Simulation summary

- TaVSe5 in I4mm, at 8 GPa: revTPSS mean density of states in a window of roughly ±0.2 eV centred on E_F 0.553 states/eV per atom